{"compound": "c-[CCH(O)CHCCHCH]* → CHCCHCHCCHO* on W(110)", "method": "rev-vdW-DF2", "remark": "this method missed its lab check", "reaction barrier measured from the adsorbed reactant [eV]": 0.29}
{"compound": "reaction H2O* → OH* + H* on Si-terminated CoSi2(111) precovered with 5.4 SiCl per nm²", "system": "1.12 nm² cell", "method": "optB88-vdW//rev-vdW-DF2", "remark": "the same calculation in rev-vdW-DF2 missed its lab check on clean surfaces' barriers", "reaction barrier measured from the adsorbed reactant [eV]": 0.43, "reverse reaction barrier with respect to separately adsorbed products [eV]": 0.92, "transition-state energy relative to that on the clean surface, both referenced to the gas phase [eV]": -0.12}
{"compound": "the reaction CH2CCCHCHC* → CHCCCHCHC* + H* on Ir(211)", "method": "optB88-vdW//rev-vdW-DF2", "remark": "the same calculation in rev-vdW-DF2 missed its lab check", "reaction barrier measured from the adsorbed reactant [eV]": 0.72}
{"compound": "CH3C(C)CH(ads) → CH2C(C)CH(ads) + H(ads) on ε-TaN(10-11) (N termination)", "method": "RPBE//rev-vdW-DF2", "reaction barrier measured from the adsorbed reactant [eV]": 1.44}